Crystal & Space group & Theory & Result \\
\hline
CaAg2F8 & P4/mcc, No. 124 & r2SCAN & hole mass (in the ab plane) 2.9 m_e; hole mass (along c) 7.3 m_e \\
CoCrO4·H2O & C2/c, No. 15 & r²SCAN+U & hole mass (along b) 2.8 m_e; hole mass (at 8° from the normal to the bc plane) 3.8 m_e; hole mass (at 8° from c) 4.7 m_e \\
Ag7Nb(SO4)6 & R-3, No. 148 & r2SCAN & hole mass (in the ab plane) 8.0 m_e; hole mass (along c) 8.3 m_e \\
RbCuTe & C2/m, No. 12 & r²SCAN+rVV10 & hole mass (along b) 0.17 m_e; hole mass (at 23° from [101]) 3.4 m_e; hole mass (at 17° from [10−1]) 8.2 m_e \\
C20H12FeN8Pd & P-1, No. 2 & r²SCAN+rVV10 & hole mass (at 14° from b) 2.4 m_e; hole mass (at 14° from a) 3.1 m_e \\
MgSe & Pmmn & r²SCAN+rVV10 & hole mass (along a) 0.58 m_e; hole mass (along c) 3.7 m_e; hole mass (along b) 16 m_e \\
skutterudite Ge3Ir2S3 & - & r2SCAN & hole mass (in the ab plane) 0.23 m_e; hole mass (along c) 0.22 m_e \\
CsTiCl3 & C2/m, No. 12 & r²SCAN+U+rVV10 & hole mass (along a) 12 m_e; hole mass (along b) 37 m_e \\